compound	space group	case	functional	remark	result
Ca3BiO6	R-3	-	hybrid DFT (HSE06)	-	sizes of the largest moments within atomic spheres (O) 0.38 μB
rhombohedral Ca4Pt2Au	R-3m	197Au Mössbauer spectrum	DFT (r2SCAN)	-	quadrupole splitting (Au) -0.03 mm/s
hexagonal dysprosium oxide	-	-	DFT (r2SCAN)	-	hole polaron mass 2.3 m_e
cubic NiIr2S4	Fd-3m	-	DFT (r2SCAN)	-	quadrupole coupling size (Ir) 156 MHz; highest NQR line (Ir) 78.3 MHz
Sn(100) deposited on LiGaO2(100) (β-NaFeO2 structure)	-	-	r2SCAN+rVV10 with HSE06 band edges	-	electron barrier 1.44 eV
orthorhombic strontium bromide (SrBr2)	Pnma	holes	r2SCAN + SOC	-	highest power factor over relaxation time (600 K) 19 ×10¹⁰ W/(m K² s); highest power factor over relaxation time (900 K) 21 ×10¹⁰ W/(m K² s)
LaCoRhSn2	P4/nmm	-	r2SCAN + SOC	-	magnetic anisotropy constant -0.57 MJ/m³; magnetic anisotropy energy -0.38 meV per magnetic atom
zircon-type ytterbium phosphate	-	-	r2SCAN+D3	-	spin moment of Yb 0.97 μB
monoclinic PbCo(PO4)2	C2/m	-	r2SCAN+U	-	nearest neighbours (P–O) 1.49 Å; nearest neighbours (Co–O) 1.97 Å; nearest neighbours (Pb–O) 2.13 Å
triclinic RuSi4P4	P1	-	DFT (r2SCAN)	-	rms displacement at 298 K (P, a) 0.065 Å; rms displacement at 298 K (P, b) 0.064 Å; rms displacement at 298 K (P, c) 0.064 Å
Zn contact on BAs(001)	-	-	DFT (r2SCAN)	-	interface energy 0.49 J/m²
tetragonal FeRh4Zn2Ge	P4/mmm	-	r2SCAN + SOC	-	magnetic anisotropy constant -0.13 MJ/m³; magnetic anisotropy energy -0.085 meV per magnetic atom
rhombohedral indium gallium zinc oxide (ZnInGaO4)	R3m	Na incorporated on the Zn sublattice (Na_{Zn})	DD-RSH-CAM	further charges may be stable; this method failed its lab check on such levels	transition level above valence band (+1/0) 1.56 eV; transition level below conduction band (+1/0) 2.91 eV
monoclinic MnVSe4	P2/m	-	r2SCAN + SOC	-	orbital moments (spins along b, Mn) 0.030 μB; orbital moments (spins along [1 0 −0.10], Mn) 0.027 μB; orbital moments (spins along [1 0 −0.10], V) -0.025 μB
monoclinic ZnGa2Se2S2	C2	-	DFT (r2SCAN)	-	rms displacement at 298 K (Zn, a) 0.105 Å; rms displacement at 298 K (Zn, b) 0.113 Å; rms displacement at 298 K (Zn, c) 0.108 Å; rms displacement at 298 K (Ga, a) 0.096 Å; rms displacement at 298 K (Ga, b) 0.094 Å; rms displacement at 298 K (Ga, c) 0.098 Å
triclinic C13H11NS2	P-1	-	r2SCAN+rVV10	-	mean Bader charge (C) 0.03 e; mean Bader charge (H) 0.06 e
hexagonal RhIrCu	P63mc	-	DFT (r2SCAN)	-	field gradient Vzz (Ir) 6.55 ×10²¹ V/m²; field gradient's asymmetry (Ir) 0.00; quadrupole coupling size (Ir) 129 MHz; highest NQR line (Ir) 64.6 MHz
hexagonal AcBr3(10-10) on cubic InSb(111)A	-	-	r2SCAN+rVV10	-	work of separation 0.21 J/m²; shortest distance across 3.46 Å; interface dipole 0.32 eV
Ba7AuSb2O2	I4/mmm	197Au Mössbauer spectrum	r2SCAN+rVV10	-	quadrupole splitting (Au) 0.34 mm/s; field gradient Vzz (Au) 3.19 ×10²¹ V/m²; field gradient's asymmetry (Au) 0.32
tetragonal VNi2Pt	I-4m2	-	r2SCAN + SOC	-	orbital moments (spins along c, V) 0.009 μB
tetragonal Hf3RhIr2	P4/mmm	-	DFT (r2SCAN)	-	field gradient Vzz (Ir) -9.80 ×10²¹ V/m²; field gradient's asymmetry (Ir) 0.00; quadrupole coupling size (Ir) 193 MHz; highest NQR line (Ir) 96.7 MHz
monoclinic IrPtB	P21/m	-	DFT (r2SCAN)	-	field gradient Vzz (Ir) 3.52 ×10²¹ V/m²; field gradient's asymmetry (Ir) 0.67; quadrupole coupling size (Ir) 69.5 MHz; highest NQR line (Ir) 37.3 MHz; field gradient Vzz (Pt) -2.75 ×10²¹ V/m²; field gradient's asymmetry (Pt) 0.90
orthorhombic NaMn2CrF8	Cmmm	-	r2SCAN + SOC	-	magnetic anisotropy constant 0.067 MJ/m³; magnetic anisotropy energy 0.021 meV per magnetic atom
rutile hafnium oxide	-	N incorporated on the O sublattice (N_{O}), in the growth that favours it most	r2SCAN with HSE06 band edges	further charges may be stable	formation energy with Fermi level at valence band top (charge 0) 2.44 eV; formation energy with Fermi level at valence band top (charge -1) 4.35 eV
Bi2Ge3O9	P63/m	at 300 K	DFT (r2SCAN)	-	lattice thermal conductivity 1.2 W/(m K); isotopically pure lattice thermal conductivity 1.2 W/(m K); lattice thermal conductivity in 100 nm grains 1.0 W/(m K); lattice thermal diffusivity 0.57 mm²/s; heat capacity weighted anharmonic linewidth percent of frequency 3.7
MgTa2O6	Pbcn	-	DFT (r2SCAN)	-	electron polaron binding 360 meV
orthorhombic Sn3Te2Se	Immm	-	r2SCAN+rVV10	-	field gradient's asymmetry (Se) 0.34
cubic Sr2RhZrO6	Fm-3m	-	DFT (r2SCAN)	-	Curie temperature 229 K; mean field temperature 319 K; Curie Weiss temperature 319 K; spin wave stiffness 526 meV Å²; exchange stiffness 1.6 pJ/m
tetragonal TaV2Fe3	P4/mmm	-	r2SCAN + SOC	-	orbital moments (spins along a, Ta) 0.005 μB
monoclinic tantalum trisulfide (TaS3)	P21/m	conduction electrons	r2SCAN + SOC	The undoped crystal's own electrons and holes change the coefficient by 10 μV/K or more up to 10¹⁹ per cm³ at 300 K, up to 10²⁰ at 600 K and up to 10²⁰ at 900 K, and the second set's often at heavier doping and lower temperature too. Those values hang on the gap, and on giving electrons and holes the same relaxation time. r2SCAN usually makes a gap too narrow. HSE06 gives these bands a gap of 0.49 eV	Seebeck coefficient at 900 K (doping 1e+18 per cm³) -15 μV/K; Seebeck coefficient at 900 K (doping 1e+19 per cm³) -24 μV/K
Bi2Ir2O7	Fd-3m	neutral Ir vacancy, Ir-rich	DFT (r2SCAN)	-	unrelaxed formation energy 5.96 eV
monoclinic Cu2ZnSnSe3S	Cm	-	DFT (r2SCAN)	-	rms displacement at 298 K (S, a) 0.096 Å; rms displacement at 298 K (S, b) 0.104 Å; rms displacement at 298 K (S, c) 0.098 Å